{"compound": "Sc4Pt2Ag", "space_group": "R-3m", "system": "(0001) surface, 14.8 Å film", "method": "r2SCAN meta-GGA", "surface energy per unit area [J/m^2]": 1.1}
{"compound": "La5CoAu2(010) slab", "space_group": "Pbam", "system": "slab thickness = 6.2 Å", "method": "GGA-PBEsol", "surface energy per unit area [J/m^2]": 1.0}
{"compound": "Ta2NbSiC4", "space_group": "P3m1", "system": "(11-20) surface, 6.6 Å film", "method": "GGA-PBEsol", "surface energy per unit area [J/m^2]": 2.1}
{"compound": "MgCu2In2S5(010) slab", "space_group": "Cm", "system": "slab thickness = 3.9 Å", "method": "GGA-PBEsol", "surface energy per unit area [J/m^2]": 0.4}
{"compound": "CdZn2S2Te", "space_group": "P3m1", "system": "(11-20) surface, 4.1 Å film", "method": "r²SCAN+D3(BJ)", "surface energy per unit area [J/m^2]": 0.4}
{"compound": "La5AgZn4(110) slab", "space_group": "P4/mmm", "system": "slab thickness = 10.5 Å", "method": "HSE12s", "remark": "doubtful: it includes the strain energy of another functional's geometry", "surface energy per unit area [J/m^2]": 0.8}
{"compound": "HfNiAl(10-10) slab", "space_group": "P-62m", "system": "slab thickness = 17.7 Å", "method": "PET-OMat-S (machine-learned potential)", "surface energy per unit area [J/m^2]": 2.1}
{"compound": "Zr3ZnN", "space_group": "Cmcm", "system": "(110) surface, 12.7 Å film", "method": "HSEsol", "remark": "doubtful: it includes the strain energy of another functional's geometry", "surface energy per unit area [J/m^2]": 2.3}
{"compound": "GdScGe(001) slab", "space_group": "I4/mmm", "system": "slab thickness = 15.5 Å", "method": "MACE-MPA-0 (machine-learned potential)", "surface energy per unit area [J/m^2]": 0.7}
{"compound": "SrLaAuGe(110) slab", "space_group": "F-43m", "system": "slab thickness = 10.6 Å", "method": "GGA-PBEsol", "surface energy per unit area [J/m^2]": 0.7}
{"compound": "CdZn4Se4Te", "space_group": "Imm2", "system": "(100) surface, 8.2 Å film", "method": "HSE06 hybrid DFT", "surface energy per unit area [J/m^2]": 0.3}
{"compound": "HfZr2CN2(110) slab", "space_group": "I4/mmm", "system": "slab thickness = 6.9 Å", "method": "GGA-PBEsol", "surface energy per unit area [J/m^2]": 1.7}
{"compound": "CdHg2Zn2Te5(100) slab", "space_group": "I-4m2", "system": "slab thickness = 4.5 Å", "method": "PET-OMAD-S (machine-learned potential)", "surface energy per unit area [J/m^2]": 0.2}
{"compound": "Na2TiO3(001) slab", "space_group": "C2/c", "system": "slab thickness = 5.0 Å", "method": "SevenNet-0+D3(BJ) (machine-learned potential)", "surface energy per unit area [J/m^2]": 1.0}
{"compound": "CoPd2(001) slab", "space_group": "I4/mmm", "system": "slab thickness = 11.1 Å", "method": "MEAM (force field)", "surface energy per unit area [J/m^2]": 1.9}
{"compound": "TlCdAsBr6", "space_group": "P312", "system": "(11-20) surface, 10.4 Å film", "method": "SevenNet-l3i5 (machine-learned potential)", "surface energy per unit area [J/m^2]": 0.1}
{"compound": "rock-salt yttrium monoantimonide(001) slab", "system": "slab thickness = 12.2 Å", "method": "r2SCAN meta-GGA", "surface energy per unit area [J/m^2]": 0.6}
{"compound": "hexagonal C40 titanium disilicide(0001) slab", "system": "slab thickness = 8.7 Å", "method": "WC", "remark": "doubtful: it includes the strain energy of another functional's geometry", "surface energy per unit area [J/m^2]": 2.0}
{"compound": "CaZr5N6", "space_group": "C2/m", "system": "(010) surface, 14.6 Å film", "method": "HISS", "remark": "doubtful: it includes the strain energy of another functional's geometry", "surface energy per unit area [J/m^2]": 3.4}
{"compound": "W2B3", "space_group": "Imm2", "system": "(100) surface, 12.1 Å film", "method": "HSE06 hybrid DFT", "remark": "doubtful: it includes the strain energy of another functional's geometry", "surface energy per unit area [J/m^2]": 3.6}
{"compound": "Rh2Au3Zn4(10-10) slab", "space_group": "P-3m1", "system": "slab thickness = 3.7 Å", "method": "r2SCAN meta-GGA", "surface energy per unit area [J/m^2]": 1.4}
{"compound": "BaPtBi3(010) slab", "space_group": "Pmn21", "system": "slab thickness = 13.1 Å", "method": "r²SCAN+D3(BJ)", "surface energy per unit area [J/m^2]": 0.5}
{"compound": "SrPdAl3(100) slab", "space_group": "I4mm", "system": "slab thickness = 6.5 Å", "method": "MACE-MPA-0 (machine-learned potential)", "surface energy per unit area [J/m^2]": 1.0}
{"compound": "TiCoNi2Al2", "space_group": "Cmmm", "system": "(010) surface, 18.6 Å film", "method": "HISS", "remark": "doubtful: it includes the strain energy of another functional's geometry", "surface energy per unit area [J/m^2]": 1.5}